We ran r2SCAN+rVV10 on RbNaIrCl6 in P312 and found that its magnitude of e²qQ/h at the Na site is 1.24 MHz, its highest nuclear quadrupole resonance frequency of sodium is 0.620 MHz, its V_zz at the Cl nucleus is 21.6 ×10²¹ V/m², its (V_xx − V_yy)/V_zz at the Cl site is 0.20, its magnitude of e²qQ/h at the Cl site is 42.8 MHz and its highest nuclear quadrupole resonance frequency of chlorine is 21.5 MHz.
We ran HSE06 on C20H15BrO3S in P2_1 and found that its calculated direct band gap is 3.85 eV and its calculated band gap with SOC is 3.85 eV.
We ran HSE06 on Na6AlF12 in R-3 and found that its calculated direct band gap is 2.96 eV.
We ran r2SCAN on the 119Sn Mössbauer spectrum of CsSn in I41/acd and found that its Sn Mössbauer shift δ (w.r.t. CaSnO3 or SnO2) is 2.28 mm/s, its tin quadrupole splitting Δ is 0.34 mm/s, its V_zz at the Sn nucleus is -3.92 ×10²¹ V/m² and its (V_xx − V_yy)/V_zz at the Sn site is 0.56.
We ran r2SCAN+rVV10 on NbSbF10 in P-1 and found that its elastic tensor component C44 is 7.2 GPa, its elastic tensor component C55 is 12.8 GPa, its elastic tensor component C66 is 11.0 GPa, its elastic tensor component C14 is 0.1 GPa, its elastic tensor component C15 is -2.1 GPa and its elastic tensor component C16 is -0.6 GPa.
When K5AsS4F2 in Amm2 is calculated with r2SCAN+rVV10 shifted to the HSE06 gap, the n(0) is 1.76, the ion-clamped dielectric constant is 3.09, the refractive index at 589 nm is 1.81, the Δn (long-wavelength limit) is 0.016, the birefringence (λ = 589 nm) is 0.018 and the Abbe number V_d is 21.
We ran r2SCAN on Y4As2PS in P2/m and found that its cell volume per atom is 23.4 A^3/atom.
We ran r2SCAN on NiZn2Ga in P63/mmc and found that its wavelength of the reflectance dip is 660 nm and its minimum reflectance of the dip is 51 %.
We ran r2SCAN on TlBa3RhO6 in R-3c and found that its first-neighbor distance r(Rh–O) is 2.07 Å, its first-neighbor distance r(Tl–O) is 2.34 Å and its first-neighbor distance r(Ba–O) is 2.71 Å.
We ran r2SCAN on Rb2KHgF5 in Immm and found that its magnitude of e²qQ/h at the K site is 1.81 MHz and its highest nuclear quadrupole resonance frequency of potassium is 1.02 MHz.
When CsTb5S8 in C2/m is calculated with r2SCAN+rVV10, the energy separation ΔE to the next valence band is 0.00 eV.
We ran r2SCAN on ZrTa6C3S6 in C2/m and found that its mean imaginary dielectric constant ε₂ due to interband transitions at wavelengths of 800 to 2500 nm is 29.
We ran r2SCAN on Cd3UO6 in R-3 and found that its electron effective mass for density of states calculations is 39 m_0, its effective density of states in the conduction band at room temperature is 6.2e+21 cm⁻³, its ΔE to next CB is 0.12 eV, its valence-band hole effective mass is 4.7 m_0, its effective hole mass for density of states calculations is 14 m_0 and its effective DOS N_v (T = 300 K) is 1.3e+21 cm⁻³.
We ran r2SCAN on Rh2ZrSi in Cmcm and found that its mean net atomic charge of Rh from Bader analysis is -1.04 e, its mean net atomic charge of Zr from Bader analysis is 1.74 e and its mean net atomic charge of Si from Bader analysis is 0.35 e.
When Au4GeP10 in R3m is calculated with r2SCAN, the shortest P–P bond length is 2.17 Å, the first-neighbor distance r(Au–P) is 2.37 Å and the first-neighbor distance r(Ge–P) is 2.65 Å.
We ran r2SCAN on La2Ag3ZnSn4 in P-4m2 and found that its volume-normalised absorption cross-section of a small spherical particle in water over 400–700 nm is 14 μm²/μm³ and its volume-normalised absorption cross-section of a small spherical particle in water over 700–1350 nm is 5.1 μm²/μm³.